Simulation summary

DFT (r2SCAN) gives Hf4 Mo1 N4 (space group I4/m, tetragonal) a C33 of 561.4 GPa, a C44 of 140.3 GPa, an isotropic Poisson ratio (VRH) of 0.247, a polycrystalline longitudinal sound velocity of 5.988 km/s, a polycrystalline shear wave velocity of 3.470 km/s and an elastic Debye temperature θ_D of 496.3 K.

hybrid DFT (HSE06) gives Ga1 In2 Zr3 (space group P4/mmm, tetragonal) a C33 of 169.4 GPa, a C44 of 84.84 GPa, an isotropic Poisson ratio (VRH) of 0.265, a polycrystalline longitudinal sound velocity of 4.903 km/s, a polycrystalline shear wave velocity of 2.771 km/s and an elastic Debye temperature θ_D of 333.9 K.

DFT (r2SCAN) gives Cr1 Ir6 Ti1 (space group P-6m2, hexagonal) a C33 of 653.6 GPa, a C44 of 161.3 GPa, an isotropic Poisson ratio (VRH) of 0.261, a polycrystalline longitudinal sound velocity of 5.628 km/s, a polycrystalline shear wave velocity of 3.203 km/s and an elastic Debye temperature θ_D of 441.0 K.

DFT (r2SCAN) gives YSc2AlC (space group P4/mmm) a C33 of 220.8 GPa, a C44 of 71.76 GPa, an isotropic Poisson ratio (VRH) of 0.175, a polycrystalline longitudinal sound velocity of 7.502 km/s, a polycrystalline shear wave velocity of 4.708 km/s and an elastic Debye temperature θ_D of 569.1 K.

DFT-PBEsol predicts that Al5 As4 In1 P2 (space group P3m1, trigonal) has a C33 of 148.5 GPa, a C44 of 30.38 GPa, an isotropic Poisson ratio (VRH) of 0.282, a Vickers hardness (empirical model) of 5.652 GPa, a polycrystalline longitudinal sound velocity of 5.772 km/s and a polycrystalline shear wave velocity of 3.182 km/s.

hybrid DFT (HSE06) predicts that Ba1 Hf1 P2 (space group R-3m, rhombohedral) has a C33 of 159.1 GPa, a C44 of 62.36 GPa, an isotropic Poisson ratio (VRH) of 0.235, a polycrystalline longitudinal sound velocity of 4.731 km/s, a polycrystalline shear wave velocity of 2.785 km/s and an elastic Debye temperature θ_D of 316.5 K.

DFT (r2SCAN) predicts that Cu1 Ni1 Si2 Zr1 (space group I-4m2, tetragonal) has a C33 of 288.9 GPa, a C44 of 106.8 GPa, an isotropic Poisson ratio (VRH) of 0.270, a polycrystalline longitudinal sound velocity of 6.767 km/s, a polycrystalline shear wave velocity of 3.799 km/s and an elastic Debye temperature θ_D of 524.0 K.

rev-vdW-DF2 gives PoSe2 (space group R-3m) a C33 of 32.54 GPa, a C44 of 10.65 GPa and an isotropic Poisson ratio (VRH) of 0.276.

DFT (r2SCAN) gives Nb2Ir2GaBi (space group I-42d) a C33 of 254.7 GPa, a C44 of 74.17 GPa, an isotropic Poisson ratio (VRH) of 0.328, a polycrystalline longitudinal sound velocity of 4.720 km/s, a polycrystalline shear wave velocity of 2.387 km/s and an elastic Debye temperature θ_D of 295.7 K.

DFT (r2SCAN) predicts that Ca3SiO5 (space group I4/mcm) has a C33 of 201.6 GPa, a C44 of 82.27 GPa, an isotropic Poisson ratio (VRH) of 0.241, a polycrystalline longitudinal sound velocity of 7.584 km/s, a polycrystalline shear wave velocity of 4.428 km/s and an elastic Debye temperature θ_D of 634.6 K.

optB88-vdW gives CsLuZnF6 (space group P312) a C33 of 34.48 GPa, a C44 of 15.42 GPa, an isotropic Poisson ratio (VRH) of 0.346, a polycrystalline longitudinal sound velocity of 3.428 km/s, a polycrystalline shear wave velocity of 1.664 km/s and an elastic Debye temperature θ_D of 208.3 K.

DFT-PBEsol gives C4 Mo1 Nb1 Si2 (space group P3m1, trigonal) a C33 of 396.9 GPa, a C44 of 45.24 GPa, an isotropic Poisson ratio (VRH) of 0.331, a polycrystalline longitudinal sound velocity of 7.853 km/s, a polycrystalline shear wave velocity of 3.946 km/s and an elastic Debye temperature θ_D of 578.2 K.

hybrid DFT (HSE06) gives Rh3Al3Si (space group R-3m) a C33 of 308.0 GPa, a C44 of 50.35 GPa, an isotropic Poisson ratio (VRH) of 0.367, a polycrystalline longitudinal sound velocity of 6.153 km/s, a polycrystalline shear wave velocity of 2.823 km/s and an elastic Debye temperature θ_D of 390.1 K.

rVV10 predicts that Sb1 Si1 (space group R3m, rhombohedral) has a C33 of 29.65 GPa, a C44 of 12.17 GPa and an isotropic Poisson ratio (VRH) of 0.239.

hybrid DFT (HSE06) predicts that Se1 Ti2 (space group P63/mmc, hexagonal) has a C33 of 280.6 GPa, a C44 of 104.3 GPa, an isotropic Poisson ratio (VRH) of 0.314, a polycrystalline longitudinal sound velocity of 5.963 km/s, a polycrystalline shear wave velocity of 3.103 km/s and an elastic Debye temperature θ_D of 400.8 K.

DFT-PBEsol predicts that Al1 Mo4 Sn1 (space group I422, tetragonal) has a C33 of 301.9 GPa, a C44 of 76.47 GPa and an isotropic Poisson ratio (VRH) of 0.394.

DFT-PBEsol gives IrCu15 (space group P-6m2) a C33 of 301.8 GPa, a C44 of 50.38 GPa, an isotropic Poisson ratio (VRH) of 0.359, a polycrystalline longitudinal sound velocity of 4.951 km/s, a polycrystalline shear wave velocity of 2.324 km/s and an elastic Debye temperature θ_D of 344.4 K.

hybrid DFT (HSE06) gives C1 In1 Ti1 W1 (space group P63mc, hexagonal) a C33 of 309.6 GPa, a C44 of 117.0 GPa, an isotropic Poisson ratio (VRH) of 0.229, a polycrystalline longitudinal sound velocity of 5.692 km/s, a polycrystalline shear wave velocity of 3.376 km/s and an elastic Debye temperature θ_D of 457.1 K.

r²SCAN+rVV10 gives Hf2 Pt1 S8 Ta1 (space group P3m1, trigonal) a C33 of 37.10 GPa, a C44 of 13.11 GPa and an isotropic Poisson ratio (VRH) of 0.222.

hybrid DFT (HSE06) predicts that ScRuAl5 (space group P4/mmm) has a C33 of 189.6 GPa, a C44 of 85.90 GPa, an isotropic Poisson ratio (VRH) of 0.228, a polycrystalline longitudinal sound velocity of 7.202 km/s, a polycrystalline shear wave velocity of 4.274 km/s and an elastic Debye temperature θ_D of 548.8 K.

DFT (r2SCAN) predicts that Pt2 Sn5 (space group R-3m, rhombohedral) has a C33 of 123.7 GPa, a C44 of 31.24 GPa, an isotropic Poisson ratio (VRH) of 0.346, a polycrystalline longitudinal sound velocity of 3.636 km/s, a polycrystalline shear wave velocity of 1.766 km/s and an elastic Debye temperature θ_D of 205.5 K.

DFT (r2SCAN) predicts that Ir7 Mo1 (space group P-6m2, hexagonal) has a C33 of 672.5 GPa, a C44 of 116.1 GPa, an isotropic Poisson ratio (VRH) of 0.306, a polycrystalline longitudinal sound velocity of 5.306 km/s, a polycrystalline shear wave velocity of 2.807 km/s and an elastic Debye temperature θ_D of 384.5 K.

DFT (r2SCAN) gives Al3 Ni3 Si1 (space group R-3m, rhombohedral) a C33 of 313.2 GPa, a C44 of 78.42 GPa, an isotropic Poisson ratio (VRH) of 0.269, a polycrystalline longitudinal sound velocity of 7.268 km/s, a polycrystalline shear wave velocity of 4.086 km/s and an elastic Debye temperature θ_D of 579.8 K.

DFT-PBEsol gives Zr2AlC MAX phase (space group P63/mmc) a C33 of 235.9 GPa, a C44 of 93.79 GPa, an isotropic Poisson ratio (VRH) of 0.205, a polycrystalline longitudinal sound velocity of 6.947 km/s, a polycrystalline shear wave velocity of 4.231 km/s and an elastic Debye temperature θ_D of 541.1 K.

DFT (r2SCAN) gives Ag2 Co2 In3 Sb3 (space group P3m1, trigonal) (at the lattice parameters of In3Cu2Co2Sb3) a C33 of 183.4 GPa, a C44 of 50.59 GPa, an isotropic Poisson ratio (VRH) of 0.372, a polycrystalline longitudinal sound velocity of 4.390 km/s, a polycrystalline shear wave velocity of 1.979 km/s and an elastic Debye temperature θ_D of 247.7 K.

DFT (r2SCAN) predicts that Ag5Au2 (space group I4/mmm) has a C33 of 137.2 GPa, a C44 of 43.34 GPa, an isotropic Poisson ratio (VRH) of 0.384, a polycrystalline longitudinal sound velocity of 3.468 km/s, a polycrystalline shear wave velocity of 1.504 km/s and an elastic Debye temperature θ_D of 195.4 K.

DFT-PBEsol gives hexagonal InGaO3 (space group P63/mmc) a C33 of 278.1 GPa, a C44 of 92.45 GPa, an isotropic Poisson ratio (VRH) of 0.320, a polycrystalline longitudinal sound velocity of 6.567 km/s, a polycrystalline shear wave velocity of 3.381 km/s and an elastic Debye temperature θ_D of 498.3 K.

DFT-PBEsol gives Se1 Tl2 (space group P-3m1, trigonal) a C33 of 21.35 GPa, a C44 of 18.76 GPa, an isotropic Poisson ratio (VRH) of 0.299, a polycrystalline longitudinal sound velocity of 2.006 km/s, a polycrystalline shear wave velocity of 1.074 km/s and an elastic Debye temperature θ_D of 113.9 K.

DFT-PBEsol predicts that Ag3 Cu4 Rh1 (space group I4/mmm, tetragonal) has a C33 of 159.9 GPa, a C44 of 96.82 GPa, an isotropic Poisson ratio (VRH) of 0.377, a polycrystalline longitudinal sound velocity of 4.513 km/s, a polycrystalline shear wave velocity of 2.005 km/s and an elastic Debye temperature θ_D of 282.1 K.

DFT (r2SCAN) gives ordered CdS0.5Se0.5 (space group P3m1, trigonal) a C33 of 88.08 GPa, a C44 of 13.30 GPa, an isotropic Poisson ratio (VRH) of 0.372, a polycrystalline longitudinal sound velocity of 3.870 km/s, a polycrystalline shear wave velocity of 1.746 km/s and an elastic Debye temperature θ_D of 195.0 K.

BLYP gives Y2AsBi (space group P4/mmm) a C33 of 134.7 GPa, a C44 of 31.00 GPa, an isotropic Poisson ratio (VRH) of 0.230, a polycrystalline longitudinal sound velocity of 4.172 km/s, a polycrystalline shear wave velocity of 2.471 km/s and an elastic Debye temperature θ_D of 263.2 K.

DFT (r2SCAN) gives RhPdP (space group P4/nmm) (on the lattice of RhPdAs) a C33 of 192.2 GPa, a C44 of 12.47 GPa and an isotropic Poisson ratio (VRH) of 0.328.